Simulation summary

ScNiP (space group P-6m2) by DFT-r2SCAN -> volume 15 Å³ per atom